Crystal; Space group; Functional; Electronic permittivity by r2SCAN
Sr4CuSbTe3; P63/mmc; r2SCAN; 7.21
BaPbScTaO6; No. 160; r2SCAN; 5.08
MgGeS2; No. 166; r2SCAN; 9.41
LiAlP2S6; No. 5; r2SCAN; 5.41